Computed values

monoclinic Cu₂LaMgSi₂ in C2/m, gold replacing copper, 1-in-8 replacement / r2SCAN / DOS near E_F (about ±0.4 eV): 0.340 states/eV per atom
triclinic Zr₇C₂N₅ in P1̄, neutral vacant nitrogen site (site 1 of 3), 28-atom host supercell / r2SCAN+D3(BJ)-ATM / DOS near E_F (about ±0.4 eV): 0.286 states/eV per atom